{"compound": "InGa3Al2P6", "space_group": "#8", "method": "HISS+SOC", "calculated E_g^dir [eV]": 2.604, "harmonic mean of the directional hole effective masses [m0]": 0.298}
{"compound": "wurtzite ZnSe", "space_group": "#186", "system": "under uniaxial strain of +1% in the [11-20] direction", "method": "DFT-HSE06", "calculated band gap [eV]": 2.43, "observed": "unstrained ZnSe (wurtzite, P63mc): band gap 2.8 eV (0 K, direct)"}
{"compound": "InAl4N5", "space_group": "Imm2", "method": "DFT-r2SCAN", "remark": "without LO-TO splitting", "top zone-centre optical mode [cm⁻¹]": 786}
{"compound": "WRuIrCo", "space_group": "#47", "method": "r2SCAN+rVV10", "density of electronic states g(E) within roughly 0.2 eV on either side of the Fermi level [states/eV per atom]": 0.434, "mean Fermi velocity ⟨v_F⟩ [10⁵ m/s]": 5.276, "Drude ħω_p (rms average over x, y and z) [eV]": 5.314, "mean ρ_0 × λ over crystal directions [10⁻¹⁶ Ω m²]": 11.26}
{"compound": "LaAu2Cd2", "space_group": "I4/mmm", "method": "DFT-HSE06", "E_f [eV/atom]": -0.58}
{"compound": "CN", "space_group": "#58", "system": "under uniaxial strain of +0.5% in the [010] direction", "method": "B3LYP", "wavenumber of the lowest-lying optical phonon at the Brillouin zone centre (negative if imaginary) [cm⁻¹]": 290.3}
{"compound": "LiICl2", "space_group": "#194", "method": "DFT-PBEsol", "wavenumber of the lowest-lying optical phonon at the Brillouin zone centre (negative if imaginary) [cm⁻¹]": -29.23}
{"compound": "In3B2As5", "space_group": "Imm2", "method": "DFT-PBEsol", "bulk modulus K [GPa]": 75}
{"compound": "ordered Sn0.5Ge1.5C", "space_group": "#8", "system": "pressure: 8 GPa", "method": "DFT-PBEsol", "density of electronic states g(E) within roughly 0.2 eV on either side of the Fermi level [states/eV per atom]": 0.268}
{"compound": "ordered Mg0.5Zn0.5O", "space_group": "#187", "system": "under uniaxial strain of +1.6% in the [1-100] direction", "method": "DFT-r2SCAN", "volume [Å³/atom]": 11.2}
{"compound": "NbW3", "space_group": "#123", "method": "DFT-r2SCAN", "volume [Å³/atom]": 16.3}
{"compound": "LaMnSbO6", "space_group": "#149", "system": "biaxially strained by -3% in the (10-10) plane", "method": "DFT (LDA)", "calculated band gap [eV]": 1.47}
{"compound": "CdGa2Se4", "space_group": "#111", "system": "cell parameters taken from ZnGa2Se4", "method": "HISS", "calculated E_g^dir [eV]": 2.644, "observed": "unstrained CdGa2Se4 (I-4): smallest direct gap 2.41 eV (direct, optical absorption)"}
{"compound": "CdBe6S7", "space_group": "#160", "method": "SevenNet-0 (machine-learned potential)", "E_f [eV/atom]": -0.95}
{"compound": "SrIrPdGa2", "space_group": "I-4m2", "method": "SOGGA", "volume [Å³/atom]": 18.8}
{"compound": "SrLaPS", "space_group": "#160", "method": "SevenNet-0 (machine-learned potential)", "single-crystal elastic constant C44 [GPa]": 30.67, "Voigt-Reuss-Hill Poisson ratio ν_VRH": 0.293, "longitudinal wave speed c_L in a polycrystal [km s⁻¹]": 4.660, "shear sound speed (polycrystalline) [km s⁻¹]": 2.521, "θ_D from elastic constants [K]": 275.1}